rupture of the Si–N linkage upon HF2⁻ attack on Si(NH2)3–NHSiH3 (a molecular model of silicon nitride) in aqueous media, 3 added explicit waters, c(etchant) = 1 mol/L, along the associative path; PBE0-D3(BJ)/SMD//B3LYP-D4 (remark: this method missed its lab check; probably overstates the barrier, as another protonated group would leave first; ωB97M-V's Si-N barriers are far below those from measured etch rates); Gibbs free energy of activation ΔG‡ at 25 °C for the greatest climb from the reactants or any previously reached minimum: 57.5 kJ mol⁻¹; log10 of the Eyring rate constant per bond (s⁻¹) at 25 °C and 1 M etchant: 2.7
amorphous Si3N4 with 4.3 F and 4.3 NH per nm², etch step (*N)2SiF2 + HCl(g) → (*N)SiClF2 + *NH (HCl breaking the Si-N back bond; once the site has reacted with 1 HF), at the Si that starts bonded to F at 1.58, F at 1.58, N at 1.72 and N at 1.74 Å, whose 1.72 Å bond breaks, 1.16 nm² cell; transition-state theory on RPBE//r2SCAN+rVV10 (remark: r2SCAN+rVV10 missed its lab check on barriers; its edge-sharing tetrahedra may be unusually reactive; one patch of a glass that a learned potential made; one site of one small amorphous model; the surface is metastable, as it has a lower form); log₁₀ of the barrier-crossing rate (s⁻¹ per free site) from the gas phase at 25 °C and 1 Torr: -18.4; log₁₀ of the barrier-crossing rate (s⁻¹ per free site) from the gas phase at 250 °C and 1 Torr: -9.6; log₁₀ of the barrier-crossing rate (s⁻¹ per free site) from the gas phase at 600 °C and 1 Torr: -4.8
InGaZnO4 (P2/m), Re on Ga's site, Ga and Zn ordered in rows, charge +3, spin 1/2, about Cs symmetry, nucleus: Zn with 4 O at 1.91 to 2.10 Å, 3.34 Å from the atom with the most spin, mean of 2 alike; PBEsol on HSE06 geometries; zinc-67 nuclear quadrupole coupling constant (NQCC): 19.4 MHz; spin-up minus spin-down electron count in the atom's Voronoi cell: 0.001 electrons
individual Cu atom on a substrate-free, vacancy-free h-BN single layer; HSE06+rVV10 on r2SCAN+rVV10 geometries (remark: not checked against measurements); through-plane migration barrier across the sheet from the landing site: 6.96 eV
a-HfO2 with a surface OH coverage of 6.7 per nm², reaction O-H* + Hf(OtBu)4 → O-Hf(OtBu)3* + tBuOH (Hf(OtBu)4 = tetrakis(tert-butoxo)hafnium) at a full inhibitor layer of acetylacetone (enol) (bound by Hacac + OH* → C5H7O2* + H2O; 3.3 per nm²), less one molecule per cell,, 1.19 nm² surface unit cell, gas-phase pressure of 10 Pa; transition-state theory on r2SCAN+rVV10 (remark: not checked against measurements; a surface atom is drawn up, over an unknown barrier; an unconfirmed saddle; one patch of a glass that a learned potential made; with estimated vibrations); decadic logarithm of the reverse reaction rate constant, k in s⁻¹, at 250 °C: 9.7; log10 of the reactive sticking probability at 250 °C: -22.6
intermediate in the gas-phase formation of CuH and AlH2I from CuI and AlH3 via ligand exchange, total spin 0, having both the existing and the new bonds; ωB97X-D3(BJ); Cu–I separation for the bond that undergoes scission in the reaction: 2.47 angstrom; MBO of the Cu–I bond that breaks in the reaction: 0.69; Al–H separation for the bond that undergoes scission in the reaction: 1.80 angstrom; MBO of the Al–H bond that breaks in the reaction: 0.48; r(Cu–H) for the bond made in the reaction: 1.61 angstrom; Cu-H MBO (bond formed on reaction): 0.49
NaCl-type MgO with 4 Ca substituted for Mg per 16 formula units, single quasirandom atomic arrangement, relaxed to σij = 0; LDA (remark: not checked against measurements); energy relative to 0.75 rock-salt MgO + 0.25 rock-salt CaO: 156.4 meV per formula unit
Ruddlesden-Popper Sr2TiO4 supercell (4 f.u.) in which Ca replaces 2 of the Sr atoms, lowest arrangement found, stress-free, space group Cm, the ideal Ruddlesden-Popper cell's axes a ≤ b; PBEsol on r2SCAN+rVV10 geometries (remark: this method missed its lab check; its symmetry isn't settled); high-frequency dielectric constant along a: 5.14; ε∞ (E ∥ b): 5.15; ε∞ (E ∥ c): 4.83